{"formula": "non-crystalline GeS2", "case": "reaction Ge-S + NH3 → Ge-NH2 + H-S of one molecule with one Ge-S bond, breaking one 2.14 Å bond, chosen for its low saddle-point energy, between an attacked Ge with 3 S ligands and a leaving S linking 2 Ge at an angle of 100°", "xc": "r2SCAN+rVV10", "remark": "a learned potential made the glass; the attacked bond doesn't fully break", "ZPE(TS) − ZPE(free gas) − ZPE(empty glass) [eV]": -0.05, "zero-point energy correction to the reaction energy (relative to the free gas and the empty glass) [eV]": 0.00}
{"formula": "hydroxylated (0001) surface of wurtzite ZnO with 5.6 bridging OH groups per nm²", "case": "surface O atom (bonded to H and Zn; accepting an H bond from N; 0.7 Å above the adsorbate-free surface's top heavy atom) beside the adsorbed product of the step OH* + N2H4 → NHNH2* + H2O, adsorption density 0.92 nm⁻²", "xc": "r2SCAN ΔSCF on r2SCAN+rVV10 geometries", "remark": "the slab has an unscreened polarization field; the product may have lower forms", "core-hole screening contribution to the O 1s BE shift relative to the substrate signal [eV]": 1.27}
{"formula": "wet hydrolysis step breaking the Si–C bond of SiF3–CH2NH2, a low-k film cluster model with or without prior plasma exposure", "case": "in neat water with 3 additional explicit waters, associative route", "xc": "ωB97M-V/SMD//B3LYP-D4", "remark": "this method missed its lab check", "Gibbs free energy of activation ΔG‡ at 25 °C for the greatest climb from the reactants or any previously reached minimum [kJ mol⁻¹]": 134.2, "base-10 logarithm of the per-bond Eyring rate (s⁻¹) in neat water at 25 °C": -10.7}
{"formula": "shorted metal-ferroelectric-metal structure of Pca2_1 Hf0.5Zr0.5O2(001) with W(110) as top and bottom electrodes", "case": "8 cation planes, ordered alloy, coherently strained bcc W, abrupt single-domain, P (vs cubic fluorite) from bottom to top, H_i between cation planes 4 and 5 from the bottom, 1 per 79 Å², neutral cell", "xc": "LDA on r2SCAN+rVV10 geometries", "remark": "not checked against measurements", "added-H formation energy with H2 at 0 K as reference, no corrections [eV]": 0.68}